With r2SCAN+rVV10 shifted to the HSE06 gap, we obtain for trigonal IrSCl (P3m1) a direct absorption onset at α = 1 μm⁻¹ of 2.87 eV, a computed absorption onset relative to the band gap of 0.19 eV, a direct absorption onset at α = 10 μm⁻¹ of 2.98 eV, an α_direct at λ = 589 nm of 0.00 per μm and a theoretical maximum power conversion efficiency of a 0.5 μm thick solar cell from direct absorption of 5.7 %.